Computed values

Crystal, Space group, Case, Functional, "Shortest Mo–Se separation, defect charge +3 [angstrom]", "Shortest Mo–Zn separation, defect charge +2 [angstrom]", "Shortest Mo–Zn separation, defect charge +1 [angstrom]", "Shortest Mo–Zn separation, defect charge 0 [angstrom]"
MgZn7Se8, "F-43m, No. 216", "Mo interstitial defect, ordered alloy", r2SCAN, 2.71, 2.62, 2.59, 2.57